Simulation summary

* Ru(0001)-(1×1)-H with H in all fcc hollows, N atom (in C6H18N3Sn; bonded to 2 C and Sn, and to Ru of the surface) of reacted Sn(NMe2)4 (split into C6H18N3Sn (on Ru) and C2H7N (with H from the slab, with no bond to the surface)), coverage 0.99 per nm²: r2SCAN ΔSCF on r2SCAN+rVV10 geometries (remark: not checked against measurements; other products may be lower) N 1s binding energy shift with respect to N bound to 2 C and one Sn in gas-phase TDMASn after adding the work function of the adsorbate-free surface -0.87 eV, initial-state effect on the N 1s XPS shift from N bound to 2 C and Sn in the free Sn(NMe2)4 molecule, vacuum-referenced by adding the adsorbate-free surface's work function 1.74 eV, final-state (screening) part of the N 1s shift (relative to N bonded to 2 C and Sn in gaseous Sn(NMe2)4, after adding the adsorbate-free surface's work function) -2.61 eV
* α-cristobalite SiO₂(101) surface with 4.9 single silanol groups per nm², N atom (in C4H13MoN2; bonded to 2 C and Mo; N-C 1.45 to 1.46 Å, N-Mo 1.89 Å) of the adsorbed product of the step O-Mo(NMe2)3* → O-MoH(NMe2)2* + MeN=CH2 (earlier: Mo(NMe2)4 binds at O-H and loses NMe2 as HNMe2), coverage 0.61 per nm²: HSE06 ΔSCF on r2SCAN+rVV10 geometries (remark: not checked against measurements; not fully relaxed in its magnetic state; the product may have lower forms) core-level N 1s binding-energy shift (relative to N bonded to 2 C and Mo in gaseous Mo(NMe2)4) 1.42 eV